First-principles data

Compound, Case, Functional, Remark, Hf 4f7/2 binding energy shift relative to Hf bonded to 4 Cl in gas-phase HfCl4 [eV]
"dried amorphous SiO2, with strained, exposed Si and 1.4 free OH per nm²", "Hf atom (in Cl3Hf; bonded to 3 Cl, and to O of the surface) of reacted HfCl4 (split into Cl3Hf (on O) and Cl (on Si)), coverage 0.69 per nm²", HSE06 ΔSCF on r2SCAN+rVV10 geometries, "not checked against measurements; one small patch, and a learned potential made the glass; the surface is metastable, as it has a lower form; other products may be lower; less sure for a transition metal in a compound", -0.87